DFT results

## cubic Y2O3, nitrogen–vacancy defect pair (NO–VY), charge 0, C1 symmetry, atom: the defect's N, with 1 O and 2 Y as neighbours
r²SCAN results
maximum eigenvalue of the atom's 3×3 on-site Hessian block (all other atoms frozen): 58.4 eV/Å²
intermediate principal value of the onsite force-constant tensor Φ_ii (all other atoms clamped): 2.25 eV/Å²
self-force constant along the softest principal axis with the rest of the lattice frozen: 1.59 eV/Å²

## theta-Al2O3, vacancy–hydrogen defect pair (Va_Al–H_i), charge -2, Cs symmetry, atom: the defect's H, with 1 O as neighbours
r²SCAN results
maximum eigenvalue of the atom's 3×3 on-site Hessian block (all other atoms frozen): 47.4 eV/Å²
intermediate principal value of the onsite force-constant tensor Φ_ii (all other atoms clamped): 2.92 eV/Å²
self-force constant along the softest principal axis with the rest of the lattice frozen: 1.28 eV/Å²
harmonic zero-point energy difference (H minus D): 89 meV

## wurtzite AlN, zirconium–nitrogen defect pair (Zr_Al–N_i), charge +1, C1 but nearly Cs symmetry, atom: the defect's N, with 1 N, 2 Al and 1 Zr as neighbours
r²SCAN results
remark: the structure changed as it relaxed
maximum eigenvalue of the atom's 3×3 on-site Hessian block (all other atoms frozen): 50.2 eV/Å²
intermediate principal value of the onsite force-constant tensor Φ_ii (all other atoms clamped): 16.3 eV/Å²
self-force constant along the softest principal axis with the rest of the lattice frozen: 10.3 eV/Å²

## zinc-blende GaAs, boron–vacancy defect pair (BGa–VAs), charge +1, Cs symmetry, atom: the defect's B, with 3 As as neighbours
r²SCAN results
maximum eigenvalue of the atom's 3×3 on-site Hessian block (all other atoms frozen): 14.2 eV/Å²
intermediate principal value of the onsite force-constant tensor Φ_ii (all other atoms clamped): 14.0 eV/Å²
self-force constant along the softest principal axis with the rest of the lattice frozen: 5.15 eV/Å²

## 4H-SiC, fluorine–silicon defect pair (FC–SiC), 4H polytype, charge -1, C1 symmetry, atom: the defect's F, with 1 Si as neighbours
r²SCAN results
remark: the structure may be metastable in r2SCAN
maximum eigenvalue of the atom's 3×3 on-site Hessian block (all other atoms frozen): 35.2 eV/Å²
intermediate principal value of the onsite force-constant tensor Φ_ii (all other atoms clamped): 4.15 eV/Å²
self-force constant along the softest principal axis with the rest of the lattice frozen: 2.08 eV/Å²

## zinc-blende InP in F-43m, cubic, phosphorus–tin defect pair (PIn–SnIn), charge +1, Cs symmetry, atom: the defect's P, with 3 P as neighbours
r²SCAN results
maximum eigenvalue of the atom's 3×3 on-site Hessian block (all other atoms frozen): 11.4 eV/Å²
intermediate principal value of the onsite force-constant tensor Φ_ii (all other atoms clamped): 11.3 eV/Å²
self-force constant along the softest principal axis with the rest of the lattice frozen: 5.82 eV/Å²